Simulation summary

1. interstitial B at the coincidence interface of Pnma NiSi(010) with Ta-terminated WC-type TaN(0001), ground-state solute site, one solute per 1.42 nm² of interface, lattice-matched at 5:19 surface cells with a 7.4° twist, TaN strained by 3.5% and -3%: r2SCAN meta-GGA (remark: an idealized interface, with no sites tried inside the TaN) closest B-Ni separation at the solute atom 2.00 Å, closest B-Si separation at the solute atom 2.18 Å, closest B-Ta separation at the solute atom 2.29 Å, Bader charge of solute B -1.15 e, V_Voronoi of the B solute 9.7 Å³